Calculated properties

nitrided 4H-SiC/SiO$_2$ stack with (0001) and (000-1) interfaces, Si atom (bonded to 1 H at 1.47 Å, 3 O at 1.71 to 1.75 Å and 1 N at 1.89 Å; bonded to the added H; 2.4 Å into the amorphous SiO2 from the interface at the Si face (0001) of 4H-SiC) at interstitial H (charge -1; 2.1 Å into the amorphous SiO2 from the interface at the Si face (0001) of 4H-SiC) in a stack
functional: PBEsol ΔSCF on HSE06 geometries
remark: atoms' shifts narrowly missed their lab check; one small model of the interface; the frozen core made Si's shifts 12% too large in test molecules; includes this model's interface dipole
Si 2p core-level shift relative to the mean binding energy inside defect-free 4H-SiC: 0.18 eV
Si 2p initial-state shift with respect to the average binding energy in the interior of the 4H-SiC without the defect: -0.72 eV
final-state term of ΔBE(Si 2p) vs. avg. BE inside defect-free 4H-SiC: 0.90 eV

SiO2 on Si3N4, Si atom (bonded to 3 N at 1.70 to 1.74 Å and 1 Br at 2.20 Å; bonded to the added Br; 2.0 Å into the amorphous Si3N4 from the interface) at a Si dangling bond (backed by three N) with added Br (charge 0; 2.6 Å into the amorphous Si3N4 from the interface) in a stack
functional: r²SCAN ΔSCF on HSE06 geometries
remark: atoms' shifts narrowly missed their lab check; one small model of the interface; the frozen core made Si's shifts 12% too large in test molecules
E$_B$(Si 2p, with defect) − E$_B$(Si 2p, same atom without defect): 0.62 eV

HfO2/SiO2 on Si0.75Ge0.25(001) strained to Si, Si atom (bonded to 1 S at 2.11 Å, 2 Ge at 2.34 Å and 1 Si at 2.42 Å; bonded to the added S; 0.9 Å into the Si0.75Ge0.25 from the Si0.75Ge0.25/SiO2 interface at the channel's lower face) at a Si dangling bond (backed by two Ge and one Si) with added S (charge -1; 0.2 Å into the Si0.75Ge0.25 from the Si0.75Ge0.25/SiO2 interface at the channel's lower face) in a stack
functional: r²SCAN ΔSCF on HSE06 geometries
remark: atoms' shifts narrowly missed their lab check; one small model of the interface; the alloy is an ordered stand-in; the frozen core made Si's shifts 12% too large in test molecules
ΔE$_B$(Si 2p) with respect to the mean E$_B$ inside the Si$_{0.75}$Ge$_{0.25}$ without the defect: 0.33 eV

Si3N4 on the polar faces of Al0.25Ga0.75N, Si atom (bonded to 3 N at 1.77 to 1.86 Å; 0.0 Å from the defect's centre; 5.2 Å into the amorphous Si3N4 from the interface at the N face (000-1) of Al0.25Ga0.75N) at a Si dangling bond (backed by three N) (charge -1; 5.2 Å into the amorphous Si3N4 from the interface at the N face (000-1) of Al0.25Ga0.75N) in a stack
functional: HSE06 ΔSCF
remark: atoms' shifts narrowly missed their lab check; one small model of the interface; the frozen core made Si's shifts 12% too large in test molecules
core-level shift (CLS) of Si 2p from its mean binding energy inside the pristine (defect-free) amorphous Si$_3$N$_4$: -2.54 eV

4H-carborundum in P6$_3$mc, complex formed by an oxygen dopant on a carbon site and silicon on the carbon site, 4H polytype, charge +2, on the C site with 4 Si at 1.88 to 1.90 Å and the C site with 4 Si at 1.89 Å, atom: Si with 4 Si at 2.14 to 2.18 Å, part of the defect
functional: r²SCAN ΔSCF
remark: such values missed their lab check; the frozen core may make Si's shifts 10 to 20% too large
ΔE$_B$(Si 2p) relative to the perfect-crystal Si site average: -2.19 eV
initial-state Si 2p binding-energy shift with respect to the Si site average in the pristine crystal: -1.92 eV
core-hole screening component of the Si 2p XPS chemical shift with respect to the mean over silicon sites in the defect-free crystal: -0.27 eV

SiO$_2$ on Si$_{0.75}$Ge$_{0.25}$(110) biaxially strained to the Si lattice constant, Si atom (bonded to 3 Si at 2.33 to 2.35 Å; 0.0 Å from the defect's centre; 0.5 Å into the Si0.75Ge0.25 from the interface) at a Si dangling bond (backed by three Si, a centre of the Pb family) (charge -1; 0.5 Å into the Si0.75Ge0.25 from the interface) in a stack
functional: r²SCAN ΔSCF on HSE06 geometries
remark: atoms' shifts narrowly missed their lab check; one small model of the interface; the frozen core made Si's shifts 12% too large in test molecules
E$_B$(Si 2p, with defect) − E$_B$(Si 2p, same atom without defect): -1.51 eV

HfSiO4 in I41/amd, Ti on Hf's site next to a vacancy of O, charge 0, atom: Si with 3 O at 1.65 to 1.68 Å, 1.4 Å from the defect
functional: r²SCAN ΔSCF
remark: such values missed their lab check; the frozen core may make Si's shifts 10 to 20% too large
Si 2p core-level shift relative to the perfect crystal: -1.18 eV
initial-state contribution to the Si 2p core-level shift relative to the perfect crystal: -0.29 eV
final-state contribution to the Si 2p core-level shift relative to the perfect crystal: -0.89 eV

A-lanthanum sesquioxide, complex formed by a germanium dopant on a lanthanum site and a silicon dopant on a lanthanum site, charge 0, atom: Si with 4 O at 1.64 to 1.67 Å, part of the defect
functional: PBEsol ΔSCF on r²SCAN geometries
remark: such values missed their lab check; the frozen core may make Si's shifts 10 to 20% too large
Si 2p BE shift referenced to the silicon-on-lanthanum defect with charge +1: -0.34 eV

Si(001)–Si$_4$O$_5$N$_2$ interface, Si atom (bonded to 4 Si at 2.34 to 2.37 Å; 2.6 Å from the defect's centre; 7.5 Å into the Si from the other interface) at interstitial H (charge -1; 7.9 Å into the Si from the interface) in a stack
functional: PBEsol ΔSCF on HSE06 geometries
remark: atoms' shifts narrowly missed their lab check; one small model of the interface; the frozen core made Si's shifts 12% too large in test molecules
Si 2p XPS chemical shift from the mean binding energy inside the defect-free silicon: -0.48 eV
initial-state contribution to the Si 2p core-level shift relative to the mean line position inside the defect-free Si: -0.44 eV
final-state contribution to the Si 2p core-level shift relative to the mean line inside defect-free Si: -0.04 eV

zircon (ZrSiO$_4$), complex formed by a fluorine dopant on an oxygen site and a vacant zirconium site, charge -1, atom: Si with 3 O at 1.60 to 1.61 Å and 1 F at 1.62 Å, 1.6 Å from the defect
functional: HSE06 ΔSCF on r²SCAN geometries
remark: such values missed their lab check; the frozen core may make Si's shifts 10 to 20% too large
Si 2p core-level shift relative to the perfect crystal: 0.51 eV

orthorhombic Hf$_{0.5}$Zr$_{0.5}$O$_2$(100) slab supported on non-crystalline SiO$_2$, Si atom (bonded to 4 O at 1.59 to 1.65 Å; 1.7 Å from the defect's centre; 0.3 Å into the amorphous SiO2 from the interface) at an O vacancy (charge +2; 1.9 Å into the amorphous SiO2 from the interface) in a stack
functional: r²SCAN ΔSCF on HSE06 geometries
remark: atoms' shifts narrowly missed their lab check; one small model of the interface; the alloy is an ordered stand-in; includes a wider rearrangement of the stack; atoms move off their sites; the defect has rebonded away from its first site; the frozen core made Si's shifts 12% too large in test molecules
core-level shift (CLS) of Si 2p from its mean binding energy inside the pristine (defect-free) amorphous SiO$_2$: -0.50 eV

Si(001)–Si$_3$N$_4$ interface, Si atom (bonded to 3 Si at 2.33 to 2.38 Å; 2.3 Å from the defect's centre; 2.6 Å into the Si from the interface) at interstitial H (charge -1; 1.0 Å into the Si from the interface) in a stack
functional: PBEsol ΔSCF on HSE06 geometries
remark: atoms' shifts narrowly missed their lab check; one small model of the interface; the frozen core made Si's shifts 12% too large in test molecules
E$_B$(Si 2p, with defect) − E$_B$(Si 2p, same atom without defect): -0.74 eV
Si 2p ΔBE, initial-state part (with defect minus without, same atom): -0.61 eV
screening part of the defect-induced Si 2p core-level shift (same atom, with vs. without the defect): -0.13 eV